Calculated properties

amorphous GaZnO_x (Ga/Zn = 1/1), Ga atom (bonded to 4 O at 1.83 to 1.88 Å) (the 3rd highest in coupling of 3 such), pristine structure from quench run 6 by r2SCAN with semicore states (remark: such values missed their lab check; a learned potential made the glass) -> ⁷¹Ga QCC (C_Q) -19.2 MHz
amorphous InGaO_x (In/Ga = 1/2), Ga atom (bonded to 4 O at 1.83 to 1.90 Å), pristine structure from quench run 5 by r2SCAN with semicore states (remark: such values missed their lab check; a learned potential made the glass) -> ⁷¹Ga QCC (C_Q) 10.8 MHz
amorphous Ga-Zn oxide (Ga:Zn = 2:1), Ga atom (bonded to 4 O; to 5 O without the defect; 2.28 Å from the defect) at an O vacancy (charge 0; the missing O was bonded to 2 Ga and 1 Zn; nearest metals Ga at 1.6 Å, Zn at 1.8 Å, Ga at 2.3 Å, Ga at 2.5 Å and Zn at 3.4 Å) by LAK on r2SCAN geometries (remark: such values missed their lab check; a learned potential made the glass; the sign means little, as η is near 1) -> ⁷¹Ga QCC (C_Q) 21.5 MHz
amorphous InGaO_x (In/Ga = 2/1), Ga atom (bonded to 5 O at 1.84 to 2.06 Å), pristine structure from quench run 6 by LAK on r2SCAN geometries (remark: such values missed their lab check; a learned potential made the glass) -> ⁷¹Ga QCC (C_Q) 13.8 MHz
a-In–Ga–Zn–O with cation ratio In:Ga:Zn = 1:4:1, Ga atom (bonded to 4 O at 1.78 to 1.87 Å) (the lower in coupling of 2 such), pristine structure from quench run 5 by LAK on r2SCAN geometries (remark: such values missed their lab check; a learned potential made the glass) -> ⁷¹Ga QCC (C_Q) -21.0 MHz
amorphous InGaO_x (In/Ga = 1/1), Ga atom (bonded to 4 O at 1.82 to 1.91 Å) (the highest in coupling of 3 such), pristine structure from quench run 6 by LAK on r2SCAN geometries (remark: such values missed their lab check; a learned potential made the glass) -> ⁷¹Ga QCC (C_Q) 16.7 MHz
amorphous Ga₂O₃, Ga atom (bonded to 4 O; 3.56 Å from the defect) at an O vacancy holding one H (charge +1; as H on metal; the missing O was bonded to 3 Ga; nearest metals Ga at 1.8 Å, Ga at 2.1 Å, Ga at 2.4 Å, Ga at 3.2 Å and Ga at 3.5 Å) by r²SCAN (remark: such values missed their lab check; a learned potential made the glass) -> ⁷¹Ga QCC (C_Q) 16.6 MHz, asymmetry parameter of the nuclear quadrupole interaction 0.20
amorphous InGaO_x (In/Ga = 1/5), Ga atom (bonded to 5 O; 3.89 Å from the defect) at interstitial H (charge -1; as H on metal; nearest metals In at 1.8 Å, In at 2.0 Å, Ga at 2.8 Å, Ga at 2.8 Å and In at 3.2 Å) by HSE06 on r2SCAN geometries (remark: such values missed their lab check; a learned potential made the glass; usually not the lowest form at this charge; includes a lasting rearrangement of the glass) -> ⁷¹Ga QCC (C_Q) 25.3 MHz
amorphous Ga-Zn oxide (Ga:Zn = 5:1), Ga atom (bonded to 4 O at 1.80 to 1.89 Å) (the highest in coupling of 3 such), defect-free, quenched sample 5 by r2SCAN with semicore states (remark: such values missed their lab check; a learned potential made the glass) -> ⁷¹Ga QCC (C_Q) -15.0 MHz
a-In–Ga–Zn–O with cation ratio In:Ga:Zn = 2:3:1, Ga atom (bonded to 4 O at 1.81 to 1.89 Å), pristine structure from quench run 3 by LAK on r2SCAN geometries (remark: such values missed their lab check; a learned potential made the glass) -> ⁷¹Ga QCC (C_Q) -16.2 MHz
amorphous In-Ga-Zn oxide (In:Ga:Zn = 3:1:2), Ga atom (with a share of the trapped electrons; neighbours O at 1.88, 1.90 and 1.93 Å; nearest metal Zn at 2.41 Å; 2.97 Å from the defect) at interstitial H (charge -1; as a hydroxyl; nearest metals Ga at 2.3 Å, In at 2.6 Å, In at 2.8 Å, In at 2.8 Å and Ga at 3.0 Å) by LAK on r2SCAN geometries (remark: such values missed their lab check; a learned potential made the glass; it may ionize in a larger cell; metals trap two of the electrons, and in HSE06 such forms are almost never as stable as charge +1; the sign means little, as η is near 1) -> ⁷¹Ga QCC (C_Q) 11.5 MHz, asymmetry parameter of the nuclear quadrupole interaction 0.78
a-In–Ga–Zn–O with cation ratio In:Ga:Zn = 1:3:6, Ga atom (bonded to 4 O; 2.50 Å from the defect) at an O vacancy holding two H (charge 0; as two H on metals; the missing O was bonded to 2 Ga and 1 Zn; nearest metals Ga at 1.8 Å, Ga at 1.9 Å, Zn at 2.5 Å, Ga at 2.6 Å and Zn at 3.2 Å) by r²SCAN (remark: such values missed their lab check; a learned potential made the glass) -> ⁷¹Ga QCC (C_Q) 18.8 MHz, asymmetry parameter of the nuclear quadrupole interaction 0.34
amorphous In-Ga oxide (In:Ga = 3:1), Ga atom (bonded to 4 O; 3.53 Å from the defect) at interstitial H (charge +1; as a hydroxyl; nearest metals Ga at 2.2 Å, In at 2.6 Å, In at 2.6 Å, In at 2.7 Å and In at 2.7 Å) by LAK on r2SCAN geometries (remark: such values missed their lab check; a learned potential made the glass; the sign means little, as η is near 1) -> ⁷¹Ga QCC (C_Q) -8.8 MHz
a-In–Ga–Zn–O with cation ratio In:Ga:Zn = 1:1:2, Ga atom (bonded to 4 O; 3.58 Å from the defect) at interstitial H (charge -1; as H on metal; nearest metals Zn at 1.7 Å, Ga at 1.7 Å, Zn at 2.6 Å, Ga at 3.2 Å and In at 3.3 Å) by r²SCAN (remark: such values missed their lab check; a learned potential made the glass; usually not the lowest form at this charge; includes a lasting rearrangement of the glass; the sign means little, as η is near 1) -> ⁷¹Ga QCC (C_Q) 15.9 MHz, asymmetry parameter of the nuclear quadrupole interaction 1
a-In–Ga–Zn–O with cation ratio In:Ga:Zn = 2:1:3, Ga atom (bonded to 4 O; 3.77 Å from the defect) at an O vacancy with one H 3.7 Å away (charge +1; as H on metal; the missing O was bonded to 3 In and 2 Zn; the metals nearest to the vacant site are Zn at 2.2 Å, In at 2.2 Å, In at 2.3 Å, In at 2.5 Å and Zn at 2.5 Å) by HSE06 on r2SCAN geometries (remark: such values missed their lab check; a learned potential made the glass) -> ⁷¹Ga QCC (C_Q) 18.0 MHz
amorphous GaZnO_x (Ga/Zn = 1/2), Ga atom (bonded to 4 O; 2.50 Å from the defect) at interstitial H (charge -1; as H on metal; nearest metals Zn at 1.6 Å, Zn at 1.7 Å, Ga at 2.5 Å, Zn at 2.9 Å and Zn at 2.9 Å) by LAK on r2SCAN geometries (remark: such values missed their lab check; a learned potential made the glass; usually not the lowest form at this charge; includes a lasting rearrangement of the glass) -> ⁷¹Ga QCC (C_Q) 11.5 MHz